Calculated properties

## MgCd2Hg2S5 (I-4m2), (100) surface, 6.2 Å film
r2SCAN meta-GGA results
ionization potential (IP): 5.81 eV

## Ga3BN3P (P3m1), (11-20) surface, 7.9 Å film
vdW-DF2 results
ionization potential (IP): 5.56 eV

## CoSeBr (C2/m), sheet, 4 layers
r2SCAN+rVV10 results
ionization potential (IP): 5.75 eV

## K2HgCl4 (C2/m), (001) surface, 20.6 Å film
HSEsol results
ionization potential (IP): 6.78 eV